{"formula": "NbPt12Al3", "sg": "P4/mmm, No. 123", "case": "neutral aluminum vacancy (site 2 of 2), 32-atom cell", "xc": "PBEsol", "density of states within about 0.4 eV of the Fermi level [states/eV per atom]": 0.563}